Calculated properties

compound & case & functional & remark & initial-state ΔBE(Zn 1s) vs. the Zn mean in the defect-free film [eV] & initial-state ΔBE(Zn 1s) vs. the same atom without the defect [eV] \\
\hline
amorphous oxide of In and Zn in the atomic ratio 1:2 & Zn atom (bonded to 4 O; 3.91 Å from the defect) at an O vacancy (charge 0; the missing O was bonded to 4 Zn; nearest metals Zn at 1.4 Å, Zn at 1.6 Å, Zn at 1.7 Å, Zn at 2.3 Å and Zn at 3.1 Å) & r2SCAN meta-GGA & not checked against measurements; a learned potential made the glass; with the core hole its sign may differ & -0.01 & 0.04 \\
amorphous oxide with a metal composition of In:Ga:Zn = 1:3:6 & Zn atom (bonded to 4 O; 2.34 Å from the defect) at interstitial H (charge +1; as a hydroxyl; nearest metals Zn at 2.3 Å, Zn at 2.4 Å, Zn at 2.5 Å, Zn at 2.6 Å and In at 2.8 Å) & r2SCAN meta-GGA & not checked against measurements; a learned potential made the glass; includes a lasting rearrangement of the glass; without the cell's charged background, about 0.2 eV higher per unit of positive charge; with the core hole its sign may differ & 0.43 & 0.14 \\